First-principles data

At the r2SCAN level, Cs$_{2}$InBi [Pbcm] shows a magnetic moment of 0.0 μB per atom.

According to r2SCAN, ScB$_{3}$O$_{6}$ [P6$_{3}$/m] has a magnetic moment of 0.0 μB per atom.